DFT results

rhombohedral GaBNAs (space group R3m, No. 160) | PET-OMat-S (machine-learned potential) | lowest optical phonon at the zone centre (negative if imaginary): 125.0 cm⁻¹
orthorhombic RbV2O5 (space group Pmmn, No. 59) | PBEsol | lowest optical phonon at the zone centre (negative if imaginary): 60.91 cm⁻¹
trigonal YIn5N6 (space group P-3m1, No. 164) | PBEsol | lowest optical phonon at the zone centre (negative if imaginary): 61.57 cm⁻¹
GaAl4P4As (space group R3m) | r2SCAN | lowest optical phonon at the zone centre (negative if imaginary): 60.79 cm⁻¹ | mean electronic relative permittivity: 7.899 | long-wavelength refractive index (mean over directions): 2.811 | birefringence (extraordinary less ordinary index): -0.007
rock-salt lanthanum monosulfide (space group Fm-3m, No. 225), +1% (001) biaxial strain | PET-OMat-S (machine-learned potential) | lowest optical phonon at the zone centre (negative if imaginary): 238.2 cm⁻¹
rhombohedral ZrTaGe2 (space group R-3m, No. 166) | PET-OMat-S (machine-learned potential) | lowest optical phonon at the zone centre (negative if imaginary): 119.8 cm⁻¹
InGa5As6 (space group P3m1), -1% uniaxial strain along [0001] | MACE-MPA-0+D3(BJ) (machine-learned potential) | lowest optical phonon at the zone centre (negative if imaginary): 31.62 cm⁻¹
trigonal Si2CGe (space group P3m1, No. 156), -3.6% axial strain in the [0001] direction | LDA | lowest optical phonon at the zone centre (negative if imaginary): 96.02 cm⁻¹
Pb2SnS3 (space group Immm) | PET-MAD-S 1.6 (machine-learned potential) | lowest optical phonon at the zone centre (negative if imaginary): -121.7 cm⁻¹
tetragonal Pb2ZnTe3 (space group I4/mmm, No. 139) | PET-MAD-S 1.6 (machine-learned potential) | lowest optical phonon at the zone centre (negative if imaginary): -108.2 cm⁻¹
In2SeS (space group P-3m1) | PBE+D3(BJ) | lowest optical phonon at the zone centre (negative if imaginary): 19.23 cm⁻¹
rhombohedral SbInSe2Te (space group R3m, No. 160) | PBE+D3(BJ) | lowest optical phonon at the zone centre (negative if imaginary): 44.53 cm⁻¹
zinc-blende InAs (space group F-43m), -0.75% uniaxial strain along [111] | PET-OMat-S+D3(BJ) (machine-learned potential) | lowest optical phonon at the zone centre (negative if imaginary): 209.5 cm⁻¹
tetragonal HfZrSe4 (space group I-4m2, No. 119) | PET-OMat-S+D3(BJ) (machine-learned potential) | lowest optical phonon at the zone centre (negative if imaginary): 37.23 cm⁻¹
rhombohedral Sn2PbSi (space group R3m, No. 160) | RPBE | lowest optical phonon at the zone centre (negative if imaginary): 36.25 cm⁻¹
L12 Ag3Au (space group Pm-3m, No. 221), constrained to the Ag3In lattice | WC | lowest optical phonon at the zone centre (negative if imaginary): 94.56 cm⁻¹